RPBE at r2SCAN's lattice gives a B substitutional on Si adjacent to a P substitutional on Si in zircon-type hafnium silicate (charge 0, Cs symmetry) an interatomic distance d_P–O from the defect P, averaged over 4 adjacent O atoms of 1.549 angstrom and an interatomic distance d_B–O from the defect B, averaged over 4 adjacent O atoms of 1.510 angstrom.